First-principles data

1. α-quartz silicon dioxide, Sn substituting for Si next to an O self-interstitial, charge +2, spin 1, about C1 symmetry, nucleus: O with 2 Si at 1.61 to 1.62 Å, 2.59 Å from the atom with the most spin: DFT-HSE06 ¹⁷O A-tensor eigenvalue of smallest magnitude 0.29 MHz, ¹⁷O A-tensor eigenvalue of intermediate magnitude 0.36 MHz, oxygen-17 hyperfine interaction tensor eigenvalue farthest from zero -3.34 MHz, core-polarization contribution to the ¹⁷O isotropic hyperfine coupling constant 0.69 MHz
2. monoclinic hafnium dioxide, Ni substituting for Hf, charge +2, spin 1, about C1 symmetry, nucleus: O with 3 Hf at 2.02 to 2.18 Å, 2.76 Å from the atom with the most spin: DFT-HSE06 (remark: a lower, rearranged state exists) ¹⁷O A-tensor eigenvalue of smallest magnitude -0.56 MHz, ¹⁷O A-tensor eigenvalue of intermediate magnitude -1.12 MHz, oxygen-17 hyperfine interaction tensor eigenvalue farthest from zero -12.9 MHz, core-polarization contribution to the ¹⁷O isotropic hyperfine coupling constant 3.54 MHz